rVV10 gives indium at the silicon position in SiS$_2$ (P2$_1$/c, #14) (25% In) a net spin moment of the cell of 1 μB and a largest spin moment on one atom of 0.195 μB.